First-principles data

We ran GGA-PBEsol on a Ni atom occupying a Fe lattice site (site 1 of 3) in Fe7Co (space group I4/mmm, no. 139) (1 out of 28) and found that its near-Fermi-level density of states (DOS, window half-width ≈ 0.4 eV) is 0.897 states/eV per atom, its spin polarization near the Fermi level is 11.13 %, its cell spin magnetic moment is 70.65 μ_B and its highest spin magnetic moment among all atomic sites is 2.510 μ_B.